First-principles data

## hBN with C on B(0,0) N(-1,-2) at (+3, +3)% strain
Our DFT code (HSE06) results
zero-phonon transition energy: 2.500 eV
Huang–Rhys S factor: 4.13
inverse radiative decay rate: 15.1 ns
Stark dipole Δμ: 10.7 D
energy of the triplet above the ground state: 1.65 eV

## OV⁰ defect with cap-site Ge in 3C-SiC strained by (+0.5%, +0.5%, 0%)
VASP (PBE, k-mesh) results
zero-phonon transition energy: 1.010 eV
Huang–Rhys S factor: 1.15
inverse radiative decay rate: 77.3 ns